Calculated properties

We ran r2SCAN on the (151) Ca5YGe3 surface (Cccm) and found that its E_surf is 0.82 J/m^2. When the (011) surface of VO(SO4) (Cc) is calculated with r2SCAN+U+rVV10 (remark: may be polar), the E_surf is 1.03 J/m^2. We ran r2SCAN on the (111) surface plane of lanthanum tungsten nitride (LaWN3) (Pna2_1) (remark: may be polar) and found that its E_surf is 1.51 J/m^2. We ran r2SCAN on the (010) IrGe surface (Pnma) and found that its E_surf is 1.72 J/m^2. We ran r2SCAN on the (100) surface of SnSiO4 (I41/amd) and found that its E_surf is 1.05 J/m^2. We ran r2SCAN on the (010) surface of Sn3GeO8 (C2/c) and found that its E_surf is 1.48 J/m^2. When the (0001) LaAl2Ge2 surface (P-3m1) is calculated with r2SCAN, the E_surf is 0.83 J/m^2. When the (131) surface plane of zinc antimony nitride (Zn2SbN3) (C2/m) is calculated with r2SCAN+rVV10, the E_surf is 1.15 J/m^2. When the (001) V3WRe5Al surface (I4/mmm) is calculated with LDA, the E_surf is 3.61 J/m^2. When the (10-10) surface of Cu3As (P63/mmc) is calculated with r2SCAN, the E_surf is 0.73 J/m^2. When the (010) Nb3Co2NiSi3 surface (Pnma) is calculated with r2SCAN, the E_surf is 2.87 J/m^2. We ran r2SCAN on the (11-20) HoScRe3Os surface (P6_3mc) and found that its E_surf is 2.54 J/m^2. When the (101) surface plane of zinc nitride fluoride (Zn2NF) (I-42d) is calculated with r2SCAN+rVV10, the E_surf is 0.96 J/m^2. When the (001) TiW2MnFe5Al3 surface (I-4m2) (without spin polarization) is calculated with r2SCAN (remark: may be polar), the E_surf is 3.41 J/m^2. We ran r2SCAN on the (21-3) Hf2Ta4Rh5Ir2Sb7 surface (P1) (remark: may be polar) and found that its E_surf is 1.79 J/m^2. When the (100) CsSc3S5 surface (C2/m) is calculated with r2SCAN+rVV10, the E_surf is 0.61 J/m^2.